Computed values

Sn₆CoSc₂ (Cmmm, No. 65) by r2SCAN -> mean interband ε2 from 800 to 2500 nm 34